{"compound": "N vacancy near the interface of Si₃N₄ on the polar faces of GaN", "system": "5.1 Å into the amorphous Si3N4 from interface 1, the Ga face, (0001), of GaN against Si3N4", "method": "HSE", "remark": "one site in one model; shallow levels aren't counted; includes a wider rearrangement of the stack; its rebonding leaves an atom further out short of a bond", "equilibrium charge state with E_F = E_VBM of GaN [e]": 3}
{"compound": "substitutional S replacing the dangling-bond N of the Ga3 back-bonded site near a SiO₂–polar GaN interface", "system": "1.1 Å into the GaN from interface 2, the N face, (000-1), of GaN against SiO2", "method": "HISS", "remark": "one site in one model; shallow levels aren't counted; the carrier is trapped on other atoms nearby", "equilibrium charge state with E_F = E_VBM of GaN [e]": 1, "stable charge state at the CBM of GaN [e]": 0.00}
{"compound": "Al₂O₃/GaN(0001) with N_O near the interface", "system": "0.8 Å into the amorphous Al2O3 from interface 1, the Ga face, (0001), of GaN against Al2O3, at a site bonded to 2 Al + 1 Ga", "method": "TASK", "remark": "one site in one model; shallow levels aren't counted", "equilibrium charge state with E_F = E_VBM of GaN [e]": 1, "stable charge state at the CBM of GaN [e]": -1}